Calculated properties

InGaAs2 (110) covered by Pd2Ga
functional: r²SCAN with HSE06 band edges
remark: this method failed its lab check
n-type Schottky barrier: 0.01 eV
p-type Schottky barrier: 0.51 eV

a-Ti0.6Be0.4O1.16N0.29/4H-SiC gate stack
functional: dielectric-dependent PBE0
remark: a learned potential made the glass
calculated insulator bandgap Eg: 3.704 eV

Ta-terminated tungsten carbide-type TaN (0001)–Al3Sc (111) interface
functional: r²SCAN+rVV10
remark: this method failed its lab check
W_sep: 4.14 J/m2
Wad (capped at 2γ_metal): 3.00 J/m2
contact angle: 0 °

interstitial nickel at a rough SiO2/Si(001) interface, 1.69·10¹⁴ at./cm²
functional: HSE06
remark: energies inside the insulator are largely the cost of charging the slab; an idealized interface; this method failed its lab check
energy of an interstitial in bulk Si relative to the main interface site: 0.05 eV
energy of the interstitial configuration at the interface, measured from the primary interface site: 0.00 eV

F-43m InAs(100) on P-4m2 InGaAs2(001) [zincblende (100)], fit 4
functional: r²SCAN+rVV10
remark: not checked against measurements
hole barrier from InAs into InGaAs2: -0.10 eV
electron barrier from InGaAs2 into InAs: -0.30 eV

Fd-3m C(110) on F-43m TiNiSn(110)
functional: r²SCAN+rVV10 with HSE06 band edges
hole barrier from C into TiNiSn: -0.01 eV
electron barrier from TiNiSn into C: 4.70 eV

crystalline W3Cu on amorphous ZrO2 with 7 O/nm² between them
functional: r²SCAN with HSE06 band edges
remark: a learned potential made the glass; doubtful
p-type Schottky barrier: 3.275 eV

junction between InxAl1−xP (x = 0.375) and InxAl1−xAs (x = 0.25) grown on GaAs(001)
functional: HSE06 with spin–orbit coupling
electron barrier from In0.375Al0.625P into In0.25Al0.75As: 0.150 eV
hole barrier from In0.375Al0.625P into In0.25Al0.75As: -0.500 eV
calculated bandgap of In0.375Al0.625P: 2.141 eV
calculated bandgap of In0.25Al0.75As: 1.791 eV

amorphous Ca0.6La0.4O1.2 on Si
functional: dielectric-dependent PBE0
remark: a learned potential made the glass; this method failed its lab check
calculated insulator bandgap Eg: 4.683 eV

I4/mmm TaNi2(001) on P-3m1 CaMg2N2(0001)
functional: r²SCAN+rVV10 with HSE06 band edges
remark: this method failed a lab check: a barrier's change between two metals on one substrate
n-type Schottky barrier: 1.76 eV
p-type Schottky barrier: 1.55 eV

cubic V3Sb (111) deposited on trigonal Nd2O2S (0001)
functional: r²SCAN+rVV10
shortest distance across the interface: 1.91 Å
interface dipole (ID): 1.29 eV

2D heterostructure PtSe2/MoTeS
functional: HSE06 with r²SCAN's spin-orbit shift
calculated bandgap of MoTeS: 1.490 eV
calculated bandgap of PtSe2: 1.741 eV

junction between ZnxMg1−xS (x = 0.25) and MgS grown on GaAs(001)
functional: HSE06 with spin–orbit coupling
electron barrier from Zn0.25Mg0.75S into MgS: 0.159 eV
hole barrier from Zn0.25Mg0.75S into MgS: 0.320 eV
calculated bandgap of Zn0.25Mg0.75S: 4.055 eV
calculated bandgap of MgS: 4.534 eV

Hf2Pd on β-Ga2O3(100)
functional: r2SCAN
interfacial energy: -2.65 J/m2

B2 HoRh (110) deposited on cubic Cu3TaSe4 (110)
functional: r²SCAN+rVV10
shortest distance across the interface: 2.50 Å
interface dipole (ID): 0.10 eV

PbFCl-type LaSF (001)/cubic GaN (100) heterojunction
functional: r²SCAN+rVV10 with HSE06 band edges
hole barrier from LaSF into GaN: -0.12 eV
electron barrier from GaN into LaSF: -0.77 eV